Calculated properties

When Ta at the Σ11 (113)[1-10] symmetric tilt grain boundary in bcc Mo (substituting for Mo, 1.01 solute atoms per nm²) is calculated with r2SCAN, the min. Ta-Mo interatomic distance, d_min is 2.71 angstrom, the q_Bader(Ta solute) is 0.84 e and the GB expansion along the plane normal, referenced to the clean GB is 0.00 angstrom.